Calculated properties

At the r2SCAN+rVV10 with HSE06 band edges level, Ba on Mo's site in 2H-MoSe2 [P63/mmc] (remark: such peaks were too low in GaN) shows a vertical emission energy for radiative hole capture by the -2 state of 0.85 eV.
At the HSE06 level, one Al adatom on the Se-terminated face of free-standing Janus WSSe monolayer (2H phase) (remark: not checked against measurements) shows a binding energy of the free neutral atom to the sheet (positive if bound) of 0.64 eV.
At the r²SCAN level, Y-site Ni (NiY) in bixbyite Y2O3 (6-fold O-coordinated Y site, mean distance 2.28 Å, total magnetic moment 2 μB for q = -1 and 1 μB for q = -2, metastable configuration for q = -2) (remark: a real capture probably passes through an excited state; one vibration describes it poorly; from an extrapolated curve; such barriers missed their lab check, and real ones can be far lower) shows a classical electron-capture energy barrier from the crossing of the configuration-coordinate curves, initial charge -1 of 0.30 eV and an activation barrier for capture of an electron at charge -1, Marcus model of 0.19 eV.
At the PBE0-D3(BJ)//ωB97X-D3(BJ) level, the reactant complex of the gas-phase oxidative addition Ru(chd)(CO)2 + HBr → RuH(chd)Br(CO)2 (singlet; chd: 1,3-cyclohexadiene) (remark: not checked against measurements) shows an enthalpy minus the summed enthalpies of the isolated reactants, all at 298 K of -49.0 kJ/mol.
According to rev-vdW-DF2, the transfer of one hydrogen atom from CH3CH(CH3)OH* to the surface, leaving CH3CH(CH3)O*, on Mo(110) initially covered with 2.3 EtCp groups/nm² (surface cell area 1.75 nm²) (remark: this method missed its lab check on clean surfaces' barriers; the clean surface's cell may differ in width) has a coverage-induced shift of the transition-state energy from its clean-surface value, both relative to the gas phase of 0.40 eV.
At the r²SCAN level, a single interstitial Ge atom in a-Ru37Ta37N26 (seeded in the largest open-volume sites and relaxed, site-averaged) (remark: a learned potential made the glass) shows a Ge Bader charge in the transition state for the lowest-barrier migration hop of -0.26 e, a Bader volume of Ge at the saddle point of the lowest-barrier hop of 16.5 Å³, a magnetic moment of Ge at the saddle point of the lowest-barrier hop of 0 μ_B and a distance from Ge to its nearest atom at the easiest hop's saddle of 2.26 Å.
At the HSE06 ΔSCF on r2SCAN+rVV10 geometries level, a surface Hf atom (bonded to 6 O and H; 1.2 Å below the adsorbate-free surface's top heavy atom) beside reacted B2H6 (split into BH2 (on Hf and O) and BH4 (on Hf)) on clean (001) face of HfO2 in the monoclinic phase (surface concentration Γ = 0.95 nm⁻²) (remark: its lab check passed, but had no case like this; the surface is metastable, as it has a lower form; other products may be lower; less sure for a transition metal in a compound) shows a binding energy offset of the hafnium 4f7/2 photoemission peak from the substrate's own peak of 0.23 eV.
According to r²SCAN, the Hf–Ca complex (HfZr–CaZr) in monoclinic ZrO2 [P2_1/c, #14] (charge -2, atom: Ca with 7 O at 2.21 to 2.41 Å, part of the defect) has a net Bader charge on Ca in the ground state of 1.56 e.
At the RPBE level, a single Au adatom at a B step (with a triangular microfacet) of Rh(111) shows an adsorption energy difference between the foot of the step and the terrace (step minus terrace, negative if the step is favored) of -0.443 eV.
According to LAK on r2SCAN geometries, a Ga atom (neighbours O at 1.82, 1.92, 1.95, 2.00 and 2.02 Å; nearest metal Ga at 2.78 Å; 6.78 Å from the defect) at an O vacancy holding one H (charge 0; as H on metal; the missing O was bonded to 2 In, 1 Ga and 1 Zn; nearest metals Ga at 1.8 Å, Zn at 2.0 Å, In at 2.3 Å, In at 3.6 Å and In at 3.7 Å) in InGaZnO4 quenched into the amorphous state at 270 K ps⁻¹ (remark: not checked against measurements; a learned potential made the glass; the isotropic part lacks core polarization; this form is never the stable one in HSE06) has an a_iso for ⁶⁹Ga of 73.0 MHz, a smallest-magnitude ⁶⁹Ga A-tensor principal value of 69.0 MHz, a ⁶⁹Ga hyperfine principal value (intermediate in magnitude) of 69.1 MHz and a ⁶⁹Ga hyperfine principal value (largest in magnitude) of 80.9 MHz.
According to transition-state theory on RPBE with r2SCAN+rVV10's prefactor, an isolated Co adatom on Ag(110) (remark: the same calculation in r2SCAN+rVV10 missed its lab check on barriers; the adatom is metastable, as it's lower once it enters or rearranges the surface) has a per-path rate constant for hopping in the direction with the second-lowest barrier at 25 °C of 2.1e-06 s⁻¹, a per-path rate constant for hopping in the direction with the second-lowest barrier at 100 °C of 0.0096 s⁻¹, a per-path rate constant for hopping in the direction with the second-lowest barrier at 250 °C of 150 s⁻¹ and a per-path rate constant for hopping in the direction with the second-lowest barrier at 400 °C of 30000 s⁻¹.
According to GGA-PBEsol, Sr-Si codoped zincblende AlN with 16.7% and 16.7% of the cations replaced, respectively (0 GPa, Al32Sr8Si8N48 quasirandom supercell, single configuration) (remark: not checked against measurements) has a lattice constant a of 4.522 Å.
According to DD-PBE0 on HSE06 geometries, a substitutional Fe impurity (FeGe) in diamond-cubic Ge [Fd-3m, #227] (at the measured lattice, charge -2, spin 2, about D2d symmetry, nucleus: Fe with 4 Ge at 2.40 Å, part of the defect and with the most spin) (remark: transition-metal guests' couplings missed their lab check; the orbital term is left out, and may be large) has an isotropic ⁵⁷Fe hyperfine coupling constant A_iso of -4.87 MHz and an anisotropic ⁵⁷Fe hyperfine coupling constant b (A∥ = a + 2b) of -3.88 MHz.
At the LAK + defect scattering theory level, the vacancy–W complex (V(Ni)–W(i)) in Ni2Al3 [P-3m1, #164] (in a hole beside the vacant site) (remark: not checked against measurements) shows a direction-averaged residual resistivity per atomic percent in the dilute limit of 54.1 μΩ cm per at.%.
According to r²SCAN, a C dangling bond (backed by three Si) near the interface of Al2O3 on 4H-SiC(0001) (0.9 Å into the 4H-SiC from interface 2, the C face, (000-1), of 4H-SiC against Al2O3, total charge +1, reaction: C-H → bare C + H in a nearby bond) (remark: one path at one site in one model; the bonds that change differ from those named; only H's modes are counted; the same calculation in HSE06 missed its lab check) has a ΔZPE of the forward barrier for H of -0.145 eV, a ΔZPE of the forward barrier for D of -0.103 eV, a ΔZPE of the reverse barrier with hydrogen of -0.127 eV, a zero-point shift of the backward barrier, ²H of -0.090 eV, a change in reaction energy due to zero-point energy, for hydrogen of -0.019 eV and a zero-point vibrational energy (ZPVE) correction to the energy of reaction, deuterium case of -0.013 eV.
According to HSE06, Al-site P (PAl) in w-AlN (total magnetization (μB): 0 for q = +2, 1 for q = +1) (remark: one charge is never the lowest (negative U); such barriers missed their lab check, and real ones can be far lower) has a classical thermal barrier for hole capture from the 1D configuration-coordinate model, starting charge state +1 of 1.27 eV.